At the ωB97X-D3(BJ) level, the gas-phase abstraction Ta(CH3)3Cl2 + F → Ta(CH2)(CH3)2Cl2 + HF shows a q_Hirshfeld(Ta) in product 1 of 0.65 e, an interatomic distance R(F-H) of the newly created bond in the second product of 0.93 Å, a Mayer bond order of the new F-H bond in the second product of 0.97 and a F Hirshfeld charge (product 2) of -0.22 e.